When Br₆CrSc (P3̄1c, No. 163) (elements: metals) is calculated with r2SCAN+U+rVV10, the E_form of the lowest-energy stoichiometric antisite pair is -0.11 eV.